First-principles data

| Crystal | Symmetry | Method | Remark | top zone-centre optical mode [cm-1] |
|---|---|---|---|---|
| CdAt2 | R-3m | PET-MAD-S 1.6+D3(BJ) (machine-learned potential) | without LO-TO splitting | 127 |
| Al4Cu2Co | Cm, monoclinic | MACE-MPA-0 (machine-learned potential) | without LO-TO splitting | 339 |
| Mo2Rh2Pt5 | C2/m | DFT-PBEsol | without LO-TO splitting | 204 |
| RuCo4Si5 | P4/mmm | DFT-r2SCAN | without LO-TO splitting | 471 |
| Cu3Mg2P | P63/mmc, hexagonal | PET-OMat-S (machine-learned potential) | without LO-TO splitting | 322 |
| Nb2NiS4Se2 | C2/m, monoclinic | rVV10 | without LO-TO splitting | 370 |
| Y2GeAs | Cmcm | PET-OMAD-S (machine-learned potential) | without LO-TO splitting | 233 |
| BiRuAs | P21/c, monoclinic | SevenNet-0 (machine-learned potential) | without LO-TO splitting | 241 |
| Mn5Co2 | C2/c | DFT-PBEsol | without LO-TO splitting | 325 |
| Rh3Ta2 | Fdd2, orthorhombic | DFT-PBEsol | without LO-TO splitting | 252 |
| Zn4AgSr5 | P4/mmm, tetragonal | PET-OMAD-S (machine-learned potential) | without LO-TO splitting | 123 |
| Ga2In3P2Sb3 | R3m, rhombohedral | PET-OMAD-S+D3(BJ) (machine-learned potential) | without LO-TO splitting | 323 |
| Ir2NiO6 | P42/mnm | DFT-PBEsol | without LO-TO splitting | 765 |
| AuSnInSe3 | Cmcm | PET-OMat-S (machine-learned potential) | without LO-TO splitting | 217 |
| IrRh4In5 | P4/mmm | MACE-MPA-0 (machine-learned potential) | without LO-TO splitting | 181 |
| KCsS | P4/nmm, tetragonal | DFT-PBEsol | without LO-TO splitting | 187 |